DFT results

AlIn$_5$ (space group P4/mmm, #123) was studied in r²SCAN, where its energy above the hull (EAH) equals 89 meV atom⁻¹. Within r²SCAN, BiNaCsF$_6$ (space group P$\bar{3}$1c, #163) is found to have an energy above the hull (EAH) of 67 meV atom⁻¹, an energy of cohesion of 3.63 eV atom⁻¹, a crystallographic density D$_x$ of 4.02 g/cm³ and a formation energy with SOC of -2.534 eV atom⁻¹. Within r²SCAN, SnSb3(PO4)4 (space group Pm) is found to have an energy above the hull (EAH) of 55 meV atom⁻¹, an energy of cohesion of 4.91 eV atom⁻¹ and a formation energy with SOC of -1.991 eV atom⁻¹. Within r²SCAN, Al$_2$GaV$_2$ (space group C2/c, #15) is found to have an energy above the hull (EAH) of 95 meV atom⁻¹.